Simulation summary

Calculations on gaseous GeH3(NEt2) (name: (diethylamino)germane) with ωB97X-D3(BJ) yield a largest ∠H–Ge–N of 112 degrees.